An O atom (bonded to 2 In and 2 Zn at 1.96 to 2.18 Å) in amorphous ternary oxide containing indium and zinc in a mole ratio of 1 to 5 (non-defective cell, melt-quench realization 1) was studied in LAK on r2SCAN geometries (remark: such values missed their lab check; a learned potential made the glass), where its nuclear quadrupole coupling constant C_Q of ¹⁷O equals 1.48 MHz.
Within LAK on r2SCAN geometries, an O atom (bonded to 1 In, 1 Ga and 1 Zn; 3.45 Å from the defect) at interstitial H (charge -1; as a hydroxyl; nearest metals In at 2.7 Å, In at 2.8 Å, Ga at 3.2 Å, In at 3.5 Å and Zn at 3.5 Å) in amorphous InGaZnO4 (cooled at 270 K/ps) (remark: such values missed their lab check; a learned potential made the glass; it may ionize in a larger cell; metals trap two of the electrons, and in HSE06 such forms are almost never as stable as charge +1) is found to have a nuclear quadrupole coupling constant C_Q of ¹⁷O of 5.38 MHz.